Simulation summary

## Al2Si2O5(OH)4 (P1, triclinic)
r²SCAN+rVV10 results
magnetic moment: 0.00 μB per atom

## Ba2Ni3C6 (P-3m1)
r²SCAN+rVV10 results
density: 5.30 g/cm³
cohesive energy: 6.03 eV/atom
states at Fermi level: 0.35 per eV per atom